Computed values

La3AlC in Pm-3m / OFR2 / electronic density of states near the Fermi level (within about 0.2 eV) 0.714 states/eV per atom